Calculated properties

r2SCAN+U gives Sr2MnMoO6 [P1] a shear modulus of 64.8 GPa, a tensile modulus of 168 GPa, a Poisson ratio (ν) of 0.29, a crystallographic density Dx of 5.56 g/cm3, a bulk modulus under hydrostatic loading of 134 GPa and a universal elastic anisotropy index of 0.21. When Sr2MnMoO6 ((NH4)3FeF6 type, Fm-3m) is measured, the density is 5.516 g/cm³ (X-ray density).
r²SCAN gives Na2SiAs2 [Ibam] a shear modulus of 11.5 GPa, a tensile modulus of 30.6 GPa, a Poisson ratio (ν) of 0.33, a crystallographic density Dx of 3.11 g/cm3, a bulk modulus under hydrostatic loading of 29.8 GPa and a universal elastic anisotropy index of 2.6.
r²SCAN gives RuBiSb [P21/c] a shear modulus of 74.5 GPa, a tensile modulus of 183 GPa, a Poisson ratio (ν) of 0.23, a crystallographic density Dx of 10.5 g/cm3, a bulk modulus under hydrostatic loading of 112 GPa and a universal elastic anisotropy index of 0.61.
r²SCAN gives N5ScTi4 [Immm] a shear modulus of 194 GPa, a tensile modulus of 472 GPa, a Poisson ratio (ν) of 0.22, a crystallographic density Dx of 5.19 g/cm3, a bulk modulus under hydrostatic loading of 277 GPa and a universal elastic anisotropy index of 0.05.
r²SCAN gives In4O12Sn3 [P1] a shear modulus of 66.9 GPa, a tensile modulus of 179 GPa, a Poisson ratio (ν) of 0.34, a crystallographic density Dx of 7.24 g/cm3, a bulk modulus under hydrostatic loading of 180 GPa and a universal elastic anisotropy index of 0.83. Measurements on In4O12Sn3 (rhombohedral, fluorite-related, R-3) find a density of 7.3 g/cm³ (theoretical (X-ray) density).
r2SCAN+rVV10 predicts that Al2CaSb4Sr2 [C2/m] has a shear modulus of 20.9 GPa, a tensile modulus of 53.2 GPa, a Poisson ratio (ν) of 0.27, a crystallographic density Dx of 4.63 g/cm3, a bulk modulus under hydrostatic loading of 38.9 GPa and a universal elastic anisotropy index of 0.25.
r²SCAN gives K3Cu2MgF9 [P4/mmm] a shear modulus of 40.3 GPa, a tensile modulus of 104 GPa, a Poisson ratio (ν) of 0.29, a crystallographic density Dx of 3.80 g/cm3, a bulk modulus under hydrostatic loading of 84.7 GPa and a universal elastic anisotropy index of 0.00.
r2SCAN+U predicts that O5VY2 [C2/c] has a shear modulus of 49.8 GPa, a tensile modulus of 127 GPa, a Poisson ratio (ν) of 0.28, a crystallographic density Dx of 4.57 g/cm3, a bulk modulus under hydrostatic loading of 93.1 GPa and a universal elastic anisotropy index of 0.88.
r²SCAN predicts that AgMg6Rh [I4/mmm] has a shear modulus of 33.1 GPa, a tensile modulus of 83.1 GPa, a Poisson ratio (ν) of 0.25, a crystallographic density Dx of 3.87 g/cm3, a bulk modulus under hydrostatic loading of 55.4 GPa and a universal elastic anisotropy index of 2.1.
r²SCAN predicts that Pt2RhY3Zn3 [P-62m] has a shear modulus of 33.2 GPa, a tensile modulus of 90.5 GPa, a Poisson ratio (ν) of 0.36, a crystallographic density Dx of 9.14 g/cm3, a bulk modulus under hydrostatic loading of 109 GPa and a universal elastic anisotropy index of 0.26.
r²SCAN gives β-F4Zr a shear modulus of 81.5 GPa, a tensile modulus of 205 GPa, a Poisson ratio (ν) of 0.26, a crystallographic density Dx of 4.53 g/cm3, a bulk modulus under hydrostatic loading of 137 GPa and a universal elastic anisotropy index of 0.35. Measurements on it find a density of 4.54 g/cm³ (monoclinic).
r²SCAN predicts that Fe3Co [P-1] has a shear modulus of 102 GPa, a tensile modulus of 261 GPa, a Poisson ratio (ν) of 0.28, a crystallographic density Dx of 8.20 g/cm3, a bulk modulus under hydrostatic loading of 197 GPa and a universal elastic anisotropy index of 0.46.
r2SCAN+U gives CoO8Rh2Te [Cmmm] a shear modulus of 88.9 GPa, a tensile modulus of 232 GPa, a Poisson ratio (ν) of 0.31, a crystallographic density Dx of 6.73 g/cm3, a bulk modulus under hydrostatic loading of 196 GPa and a universal elastic anisotropy index of 3.7.
r²SCAN predicts that Ca3Si4 [P63/m] has a shear modulus of 44.2 GPa, a tensile modulus of 107 GPa, a Poisson ratio (ν) of 0.21, a crystallographic density Dx of 2.47 g/cm3, a bulk modulus under hydrostatic loading of 60.9 GPa and a universal elastic anisotropy index of 0.06.
r2SCAN+rVV10 gives C14H18Br2I2N2 [P-1] a shear modulus of 4.9 GPa, a tensile modulus of 12.6 GPa, a Poisson ratio (ν) of 0.29, a crystallographic density Dx of 2.32 g/cm3, a bulk modulus under hydrostatic loading of 8.6 GPa and a universal elastic anisotropy index of 11.
r²SCAN gives Al6Ni5 [Immm] a shear modulus of 83.3 GPa, a tensile modulus of 213 GPa, a Poisson ratio (ν) of 0.28, a crystallographic density Dx of 5.50 g/cm3, a bulk modulus under hydrostatic loading of 158 GPa and a universal elastic anisotropy index of 0.70.
r²SCAN predicts that Sr2MgIn3 [Cm] has a shear modulus of 25.1 GPa, a tensile modulus of 61.4 GPa, a Poisson ratio (ν) of 0.22, a crystallographic density Dx of 5.00 g/cm3, a bulk modulus under hydrostatic loading of 36.4 GPa and a universal elastic anisotropy index of 0.34.
r²SCAN predicts that Cu2Si2Zr [I4/mmm] has a shear modulus of 76.7 GPa, a tensile modulus of 198 GPa, a Poisson ratio (ν) of 0.29, a crystallographic density Dx of 6.40 g/cm3, a bulk modulus under hydrostatic loading of 155 GPa and a universal elastic anisotropy index of 0.05.
r2SCAN+rVV10 gives C12H12Cl4N2O2Pu [P-1] a shear modulus of 7.8 GPa, a tensile modulus of 20.4 GPa, a Poisson ratio (ν) of 0.31, a crystallographic density Dx of 2.49 g/cm3, a bulk modulus under hydrostatic loading of 15.9 GPa and a universal elastic anisotropy index of 4.3.
r²SCAN gives AsMgRu [P-62m] a shear modulus of 61.3 GPa, a tensile modulus of 161 GPa, a Poisson ratio (ν) of 0.31, a crystallographic density Dx of 7.12 g/cm3, a bulk modulus under hydrostatic loading of 142 GPa and a universal elastic anisotropy index of 0.32.
r²SCAN predicts that Y12Ni6Bi [Im-3] has a shear modulus of 28.3 GPa, a tensile modulus of 73.1 GPa, a Poisson ratio (ν) of 0.29, a crystallographic density Dx of 5.79 g/cm3, a bulk modulus under hydrostatic loading of 58.6 GPa and a universal elastic anisotropy index of 0.01.
r²SCAN gives BaSr2Zn [P4mm] a shear modulus of 10.4 GPa, a tensile modulus of 25.5 GPa, a Poisson ratio (ν) of 0.23, a crystallographic density Dx of 3.54 g/cm3, a bulk modulus under hydrostatic loading of 15.8 GPa and a universal elastic anisotropy index of 0.20.
r2SCAN+rVV10 predicts that CrSSe [P63mc] has a shear modulus of 23.5 GPa, a tensile modulus of 59.0 GPa, a Poisson ratio (ν) of 0.25, a crystallographic density Dx of 4.85 g/cm3, a bulk modulus under hydrostatic loading of 31.2 GPa and a universal elastic anisotropy index of 4.8.
r²SCAN predicts that AgBa2Sn2Zn [P-6m2] has a shear modulus of 23.1 GPa, a tensile modulus of 57.9 GPa, a Poisson ratio (ν) of 0.26, a crystallographic density Dx of 5.84 g/cm3, a bulk modulus under hydrostatic loading of 38.3 GPa and a universal elastic anisotropy index of 0.13.